We ran r2SCAN+rVV10 on a 2D sheet of CaSn2S5 in Pmmn (2 layers) and found that its directionally averaged hole effective mass (harmonic mean) is 0.697 m_e.

We ran r2SCAN on LiAgHgSnS3Te in P1 (remark: doubtful) and found that its directionally averaged hole effective mass (harmonic mean) is 0.853 m_e.

When LaSc3H4I8 in Imm2 is calculated with LDA, the directionally averaged hole effective mass (harmonic mean) is 1.491 m_e.

We ran LDA on InGaS3 in Cc and found that its directionally averaged hole effective mass (harmonic mean) is 0.542 m_e.